Computed values

Formula & Symmetry & Case & Theory & Result \\
\hline
intermetallic Ba$_2$Pd$_6$InSn & #12 & - & r2SCAN & interband ε$_2$ at 0.5 eV 41; interband ε$_2$ at 0.75 eV 33; interband ε$_2$ at 1 eV 23; interband ε$_2$ at 1.25 eV 18; interband ε$_2$ at 1.5 eV 18; interband ε$_2$ at 2 eV 19 \\
niobium carbide Nb$_5$C$_2$ & #15 & - & r2SCAN & worst-axis ρ$_{0λ}$ 25.2 ×10⁻¹⁶ Ω m² \\
Cs$_2$TeO$_3$ (cesium tellurite) & #150 & - & r²SCAN+rVV10 & energy offset between the first and second valence bands 0.00 eV \\
Fe$_2$Si (diiron silicide) & #62 & - & r2SCAN & silicon site moment -0.08 μ_B \\
barium cobalt fluoride BaCo$_2$F$_6$ & #162 & - & r²SCAN+U shifted to the HSE06 gap & real part of the refractive index at 589 nm with the electric field perpendicular to c 1.50; refractive index for 589 nm light polarised parallel to the c-axis 1.49 \\
gallium hafnium nitride GaHf$_6$N$_3$ & #11 & - & r2SCAN & formation enthalpy -1.26 eV atom⁻¹ \\
intermetallic Ti$_5$RuRh$_4$ & #123 & ruthenium-99 Mössbauer spectra & r2SCAN & Ru isomer shift δ (vs. Ru metal) 0.00 mm/s; signed quadrupole coupling constant (QCC) of Ru -0.10 mm/s; principal component of the electric field gradient at the ruthenium site -1.29 ×10²¹ V/m²; EFG asymmetry (Ru) 0.00 \\
intermetallic Mg$_5$In$_2$ & #72 & - & r2SCAN & principal component of the electric field gradient at the indium site -2.40 ×10²¹ V/m²; EFG asymmetry (In) 0.42; absolute value of the nuclear quadrupole coupling constant of indium 44.8 MHz; max. NQR freq. (In) 7.36 MHz \\
Ni2RhIr3 & C2/c & - & HSE06 & calculated electronic band gap 0.00 eV \\
GaCdIO$_6$ & #163 & - & HSE06 & calculated electronic band gap 3.43 eV \\
CH$_2$ClF (HCFC-31) & #4 & - & r²SCAN+rVV10 & C46 0.5 GPa \\
Sc6Ge2BiTe3 & C2/m & - & r2SCAN & C46 -5.8 GPa \\
TaNb4W3 & Pmna & - & r2SCAN & average net Bader charge per Ta atom 0.31 e; average net Bader charge per Nb atom 0.41 e; average net Bader charge per W atom -0.65 e \\
yttrium nickel antimonide YNiSb$_2$ & #129 & - & r2SCAN & average QTAIM atomic volume of Y 16.1 Å3; average QTAIM atomic volume of Ni 14.6 Å3; average QTAIM atomic volume of Sb 29.2 Å3 \\
intermetallic Zr$_4$MnZn$_3$ & #123 & - & r2SCAN & saturation magnetization 0.14 T; spin polarization at the Fermi level -20 % \\
VMoB4 & Immm & - & r2SCAN & V 3d partial density of states at the Fermi level per eV per V atom 1.21; Mo 4d partial density of states at the Fermi level per eV per Mo atom 0.76; B 2p partial density of states at the Fermi level per eV per B atom 0.11 \\
silver copper zinc fluoride AgCuZnF$_6$ & #15 & - & r²SCAN+U & average QTAIM atomic volume of Ag 15.8 Å3; average QTAIM atomic volume of Cu 8.9 Å3; average QTAIM atomic volume of Zn 8.5 Å3; average QTAIM atomic volume of F 13.5 Å3 \\
CsLaSe$_4$Si & P2$_1$ & - & r²SCAN+rVV10 shifted to the HSE06 gap & energy at which direct absorption first reaches 1 per micrometre 3.36 eV; calculated onset energy in excess of the band gap E$_g$ 0.22 eV; energy at which direct absorption first reaches 10 per micrometre 3.61 eV; coefficient of direct absorption for 589 nm light 0.00 per μm; limiting efficiency of a 0.5-micrometre-thick solar cell based on the direct absorption spectrum 1.9 % \\
intermetallic FeNiRh & #107 & - & r2SCAN & average interband ε₂ between 800 and 2500 nm 37 \\
Al$_4$BaSb$_2$O$_{12}$ & #87 & - & r²SCAN with spin–orbit coupling & spin-orbit-induced spin splitting in the valence band 0.00 meV; k-linear spin-splitting coefficient of the valence band 0.00 eV Å; conduction-band spin splitting 0.00 meV; SOC-induced spin-splitting parameter α (conduction band) 0.00 eV Å \\
intermetallic Nb$_3$PdCu & #107 & - & r2SCAN & optical reflectivity R at 450 nm 58 %; optical reflectivity R at 550 nm 59 %; optical reflectivity R at 633 nm 58 %; optical reflectivity R at 650 nm 58 % \\
Ca$_{12}$As$_6$N & #148 & - & r²SCAN+rVV10 & Ca–N nearest-neighbor distance 2.51 Å; Ca–As nearest-neighbor distance 2.84 Å \\
AuF & I41/amd & - & r2SCAN & atomic volume 19.3 Å^3/atom \\
scandium iron silicide ScFeSi & #62 & - & r2SCAN & principal component of the electric field gradient at the scandium site -0.74 ×10²¹ V/m²; EFG asymmetry (Sc) 0.68; absolute value of the nuclear quadrupole coupling constant of scandium 3.94 MHz; max. NQR freq. (Sc) 0.803 MHz; principal component of the electric field gradient at the iron site 2.58 ×10²¹ V/m²; EFG asymmetry (Fe) 0.53 \\